Simulation summary

A (0001)-cut slab of Li (about 15 Å thick, with Ag for the outermost Li) was studied in HSE12, where its D(E) averaged from about 0.2 eV below to about 0.2 eV above E_F equals 0.286 states/eV per atom.
Ta₂NbMo₃ in P4/mmm was studied in DFT-PBEsol, where its D(E) averaged from about 0.2 eV below to about 0.2 eV above E_F equals 0.633 states/eV per atom, its G_VRH equals 92.56 GPa, its Hill Young's modulus E_H equals 246.4 GPa, its elastic tensor component C11 equals 417.3 GPa, its elastic tensor component C12 equals 157.6 GPa and its elastic tensor component C13 equals 156.6 GPa.
Within DFT (r2SCAN), the (101̄0) face of Mg₂RhAl₃ in P6₃/mmc (9.1 Å film) (remark: doubtful) is found to have a D(E) averaged from about 0.2 eV below to about 0.2 eV above E_F of 0.430 states/eV per atom.
The (100) face of La₆AgGa in I4/mmm (8.0 Å film) was studied in DFT-PBEsol, where its D(E) averaged from about 0.2 eV below to about 0.2 eV above E_F equals 1.208 states/eV per atom.
The (101) face of V₅RhPt₄ in P4/mmm (10.6 Å film) was studied in hybrid DFT (HSE06), where its D(E) averaged from about 0.2 eV below to about 0.2 eV above E_F equals 0.587 states/eV per atom.
Within DFT-PBEsol, the (010) face of NbW in Cmmm (9.1 Å film) is found to have a D(E) averaged from about 0.2 eV below to about 0.2 eV above E_F of 0.848 states/eV per atom.
Within DFT-PBEsol, the (110) face of Ag₅Ga₄ in I4/mmm (21.0 Å film) is found to have a D(E) averaged from about 0.2 eV below to about 0.2 eV above E_F of 0.312 states/eV per atom.
Within DFT (r2SCAN), Rh₂AgSn₂ in P4/mbm is found to have a D(E) averaged from about 0.2 eV below to about 0.2 eV above E_F of 0.345 states/eV per atom.
Ti₄Ru₅Sn in P4/mmm was studied in hybrid DFT (HSE06), where its D(E) averaged from about 0.2 eV below to about 0.2 eV above E_F equals 0.115 states/eV per atom.
The (001) face of ordered Zr₀.₅Ti₀.₅N in I4₁/amd (6.6 Å film) was studied in DFT-PBEsol, where its D(E) averaged from about 0.2 eV below to about 0.2 eV above E_F equals 0.433 states/eV per atom.
Within DFT (r2SCAN), the (110) face of La₄YAu₅ in P4/mmm (10.4 Å film) is found to have a D(E) averaged from about 0.2 eV below to about 0.2 eV above E_F of 0.840 states/eV per atom.
Within hybrid DFT (HSE06), the (100) face of BaIrNiAs₂ in I4̄m2 (10.0 Å film) is found to have a D(E) averaged from about 0.2 eV below to about 0.2 eV above E_F of 0.426 states/eV per atom.
Within r2SCAN+SOC, the (110) face of HfTi₂Se in Cmcm (9.9 Å film) is found to have a D(E) averaged from about 0.2 eV below to about 0.2 eV above E_F of 0.701 states/eV per atom.
Within DFT-PBEsol, the (100) surface of W5Mo in C2/m (4.7 Å film) (remark: doubtful: this method may have relaxed the cell to another structure than the given one) is found to have a D(E) averaged from about 0.2 eV below to about 0.2 eV above E_F of 1.896 states/eV per atom.
The (100) face of Ru₃CoAl₄ in I4/mmm (10.4 Å film) was studied in hybrid DFT (HSE06), where its D(E) averaged from about 0.2 eV below to about 0.2 eV above E_F equals 0.453 states/eV per atom.
The (100) face of ScCuB in Cmcm (6.8 Å film) was studied in hybrid DFT (HSE06), where its D(E) averaged from about 0.2 eV below to about 0.2 eV above E_F equals 0.405 states/eV per atom.